Calculated properties

| crystal | space group | system | method | remark | result |
|---|---|---|---|---|---|
| a bilayer of GaSe-type GaInS2 (S-In-Ga-S from the bottom) on SnSe2 in AbC BaaB stacking | - | sites lettered from the bottom, anions in capitals, strained to a common lattice | optB86b-vdW | not checked against measurements | calculated band gap 0.60 eV |
| Al(CH3CH(CH2)CH3)Cp adsorbed on Al-terminated NiAl(100) | - | - | rev-vdW-DF2 | an adsorbate's ring lies on the surface, and has nearly left its metal; some starts fell apart, so it may be short-lived | shortest bond from adsorbate Al to surface Al 2.71 Å; shortest bond from adsorbate C to surface Al 2.03 Å; longest Al-C bond length within the adsorbate 2.03 Å; longest C-C bond length within the adsorbate 1.56 Å |
| freestanding (0001)-oriented film of wurtzite GaN (P63mc, 6 cation layers thick) | - | 2×2 cell, with 2 × (F⁻ added on the positive face and H⁺ added on the negative face) per 35 Å² cell | r2SCAN+rVV10 | not checked against measurements | change from the bulk in the spacing between cation layers 1 and 2 (counted from the polarization's positive face) -0.4 %; change from the bulk in the spacing between cation layers 2 and 3 (counted from the polarization's positive face) -0.5 %; change from the bulk in the spacing between cation layers 3 and 4 (counted from the polarization's positive face) -0.6 %; change from the bulk in the spacing between cation layers 4 and 5 (counted from the polarization's positive face) -0.6 %; change from the bulk in the spacing between cation layers 5 and 6 (counted from the polarization's positive face) -0.5 % |
| MoF₆ adsorbed on bare bixbyite-structured In₂O₃(111) | - | coverage 0.56 per nm², intact | ωB97M-V//r2SCAN+rVV10 | not checked against measurements; partly dissociated, with a bond stretched by over 18%; at best metastable, as a reacted form is lower in r2SCAN+rVV10; a bond of the surface opens | adsorption energy (negative if bound) -2.21 eV |
| rock-salt PbS | - | W_Pb | G0W0 from r2SCAN + r2SCAN+rVV10 relaxation energies | spin-orbit coupling matters here, and is left out; less sure for a partly filled d or f shell; a charge may not be stable; not converged with the cell's size; not checked against measurements | transition level above valence band (+4/+3) 0.60 eV |
| B-Ta2O5 | C2/c | B on O's site, on the 8f site with 2 Ta neighbours at a mean 1.92 Å | DFT-r2SCAN | the spin is unsure | unpaired electrons (charge +5) 0.0; unpaired electrons (charge +3) 0.0; unpaired electrons (charge 0) 1; unpaired electrons (charge -2) 1; unpaired electrons (charge -3) 0.0; local moment on the B atom (charge -2, in its PAW sphere) 0.01 μB |
| AlV₂C | No. 194 | bound N–vacancy pair, with the vacancy on the V site,, N next to 3 Al and 2 V | DFT-r2SCAN | rough, from a coarse k-mesh | relaxation volume 2.6 Å³ |
| HCOOH* → HCO* + OH* elementary step on rhodium (211) with 1.7 acac ligands per square nanometre | - | 1.78 nm² cell, acac: acetylacetonate | rev-vdW-DF2 | this method missed its lab check on clean surfaces' barriers | activation barrier from the adsorbed reactant 0.49 eV; reverse activation barrier from the separately adsorbed products 1.09 eV |
| SnO₂(110) (rutile, fluorinated, F coverage 9.3 nm⁻²) | - | reaction Sn* + 4 F* + iPrOH(g) → Sn vacancy + SnF3(OiPr)(g) + HF(g) at a top Sn atom (originally bonded to 5 O and 1 F), 1.29 nm² cell | RPBE//r2SCAN+rVV10 | r2SCAN+rVV10 missed its lab check on which materials etch; sensitive to the slab's thickness | overall reaction energy per atom removed 2.91 eV |
| amorphous In-Ga-Zn-O (In:Ga:Zn = 1:1:4) | - | Zn atom (neighbours O at 2.05, 2.09, 2.09 and 2.21 Å; H at 1.89 Å; nearest metal Ga at 2.90 Å; 1.7 Å from the defect) at an O vacancy holding one H (charge 0; as H on metal; the missing O was bonded to 1 Ga and 2 Zn; nearest metals Zn at 1.7 Å, Ga at 1.8 Å, Zn at 2.1 Å, Zn at 3.1 Å and Zn at 3.2 Å) | DFT-r2SCAN | a learned potential made the glass; it may ionize in a larger cell; this form is never the stable one in HSE06 | net s spin on the atom (in its PAW sphere) 0.005 electrons; net p spin on the atom (in its PAW sphere) 0.011 electrons; net d spin on the atom (in its PAW sphere) 0.018 electrons |
| the aqueous cleavage of the Si-N bond of Si(NH2)2-NH in the ring Si(NH2)2NH(SiH2NH)3 (a cluster model of silicon nitride) by HF2⁻ | - | 3 further explicit waters, etchant at 1 mol/L, associative path | PBE0-D3(BJ)/SMD//B3LYP-D4 | this method missed its lab check | Gibbs energy of the product complex relative to the separated reactants (25 °C) -43.9 kJ/mol |
| self-supporting (010)-cut sheet of orthorhombic HfO₂ (polar space group Pmn2_1, No. 31) made up of 6 layers of cations | - | indexed on a 3.4 × 5.1 × 3.8 Å cell, with 2 H2O taken up on each face per 26 Å² cell | one-shot HSE06 on r2SCAN+rVV10 orbitals and geometries | not checked against measurements; sensitive to the arrangement of H; the k-mesh can miss a band edge | electron affinity (from the bulk band edge, mean of both faces) 1.19 eV |
| amorphous In-Ga-Zn-O (In:Ga:Zn = 2:3:1) | - | O atom (bonded to 3 In and 1 Zn; 3.53 Å from the defect) at interstitial H (charge -1; as a hydroxyl; nearest metals Zn at 2.3 Å, Zn at 2.4 Å, Ga at 2.5 Å, Ga at 2.6 Å and Zn at 2.7 Å) | HSE06 on r2SCAN geometries | such values missed their lab check; a learned potential made the glass; metals trap two of the electrons, and in HSE06 such forms are almost never as stable as charge +1 | quadrupole coupling C_Q of ¹⁷O -2.15 MHz |
| zinc-blende AlSb | - | Auᵢ | DD-RSH-CAM | a lower state may be missing; spin-orbit coupling matters here, and is left out; less sure for a partly filled d or f shell; a charge may not be stable; this method missed its lab check | transition level above valence band (+1/0) 1.03 eV; transition level below conduction band (+1/0) 0.77 eV; transition level above valence band (0/-1) 1.07 eV; transition level below conduction band (0/-1) 0.72 eV |
| initial intermediate in aqueous-phase W–O bond breaking by HF₂⁻ in the WO₂(OH)–OWO₂OH cluster model of WO₃ | - | 4 further explicit waters, etchant at 1 mol/L, a path on which the metal first binds the new group; at this point: with the bond whole and a new group other than water on the metal | B3LYP-D4/C-PCM | - | W-O distance (bond to the leaving group) 1.869 Å; W-F distance (new bond) 1.945 Å; angle between the new bond and the bond to the leaving group 152 degrees |
| Si₃N₄ (amorphous, surface F: 4.3 nm⁻², surface NH: 4.3 nm⁻²) | - | etch step (*N)SiF3 + CF4(g) → *N(CF3) + SiF4(g) (CF4 breaking the last Si-N back bond; once the site has reacted with 2 HF), at the Si that starts bonded to F at 1.57, F at 1.58, F at 1.58 and N at 1.67 Å, whose 1.67 Å bond breaks, 1.16 nm² cell | rev-vdW-DF2//r2SCAN+rVV10 | not checked against measurements; one patch of a glass that a learned potential made; one site of one small amorphous model; the surface is metastable, as it has a lower form | adsorption energy before reaction (negative if bound) -0.31 eV |
| In-Zn-O in the amorphous phase (In:Zn at. ratio 2:1) | - | O atom (bonded to 1 In and 3 Zn; 3.58 Å from the defect) at an O vacancy holding one H (charge +1; as H on metal; the missing O was bonded to 4 In and 1 Zn; nearest metals Zn at 2.1 Å, In at 2.3 Å, In at 2.3 Å, In at 2.5 Å and In at 2.7 Å) | DFT-r2SCAN | such values missed their lab check; a learned potential made the glass; the sign means little, as η is near 1 | quadrupole coupling C_Q of ¹⁷O 2.47 MHz; field-gradient asymmetry η 0.92 |
| hydroxylated wurtzite ZnO(0001), with 5.6 bridging OH per nm² | - | surface O atom (bonded to 2 H and Zn; donating an H bond to Cl, donating 2 H bonds to O; 0.6 Å above the adsorbate-free surface's top heavy atom) beside reacted Cl2 (split into Cl (on Zn) and Cl (on O and Zn)), coverage 0.92 per nm² | PBEsol ΔSCF on r2SCAN+rVV10 geometries | its lab check passed, but had no case like this; the slab has an unscreened polarization field; the slab's own field lowers the top's lines by roughly 0.2 eV against the substrate's; other products may be lower | core-level O 1s binding energy (from the vacuum level of the adsorbate-free surface, calibrated to one measured line) 535.70 eV; core-level O 1s binding-energy shift (relative to the substrate's own line) 2.17 eV |
| amorphous In-Ga-Zn oxide (In:Ga:Zn = 3:2:1) | - | O atom (bonded to 2 Ga and 1 Zn; 3.34 Å from the defect) at interstitial H (charge -1; as a hydroxyl; nearest metals In at 2.4 Å, Zn at 2.4 Å, In at 2.5 Å, Ga at 2.6 Å and In at 3.1 Å) | DFT-r2SCAN | such values missed their lab check; a learned potential made the glass; metals trap two of the electrons, and in HSE06 such forms are almost never as stable as charge +1 | quadrupole coupling C_Q of ¹⁷O 4.97 MHz; field-gradient asymmetry η 0.86 |
| otherwise uncovered (110) surface of InAs | - | reaction Cl* + H* → HCl(g) (recombinative desorption) at two top atoms that face each other across a trough (In-Cl and As-H), 1.57 nm² cell | HSE06-D3(BJ)//r2SCAN+rVV10 | r2SCAN+rVV10 missed its lab check on barriers | activation barrier 0.51 eV; reverse barrier (from the adsorbed products) 0.03 eV; overall barrier (largest rise from any state to a later one, desorption included) 1.06 eV |
| bond-breaking attack by water, assisted by H2NCH2CH2NH2, on the Si–C bond of the low-k SiOCH model cluster Si(OSiH₃)(OH)₂–CH₃ in the aqueous phase | - | 3 further explicit waters, etchant at 1 mol/L, associative path | ωB97M-V/C-PCM//B3LYP-D4 | this method missed its lab check; the change with temperature is unreliable | log10 of the Eyring rate per bond in s⁻¹ (80 °C, 1 mol/L of etchant) -10.7 |
| clean Pt(111) | - | Mo atom (in F5Mo; bonded to 5 F, and to Pt of the surface) of the adsorbed product of the step MoF6 → MoF5* + F*, coverage 0.94 per nm² | RPBE ΔSCF on r2SCAN+rVV10 geometries | its lab check passed, but had no case like this; the program warned about the relaxation's electronic state; its calibration, in a metal, may not carry over; the product may have lower forms; less sure for a transition metal in a compound | core-level Mo 3d5/2 binding energy (from the Fermi level, calibrated to one measured line) 231.02 eV |
| Ga at the Σ3 (112)[1-10] symmetric tilt grain boundary in fcc Cu | - | substituting for Cu on the boundary plane, one solute atom per 0.63 nm² | DFT-r2SCAN | this method missed its lab check | segregation energy from a substitutional site in bulk Cu (negative if bound) -0.03 eV |
| amorphous In-Ga-Zn-O (In:Ga:Zn = 1:1:2) | - | Zn atom (neighbours O at 1.83, 1.90 and 1.92 Å; nearest metal Zn at 2.84 Å; 2.75 Å from the defect) at an O vacancy (charge +2; the missing O was bonded to 2 In and 2 Zn; nearest metals Zn at 1.8 Å, In at 2.3 Å, In at 2.3 Å, Zn at 2.8 Å and Ga at 3.3 Å) | HSE06 ΔSCF on r2SCAN geometries | not checked against measurements; a learned potential made the glass; without the cell's charged background, about 0.2 eV higher per unit of positive charge | core-level Zn 2p binding-energy shift (relative to its element's mean in the defect-free film) 0.80 eV |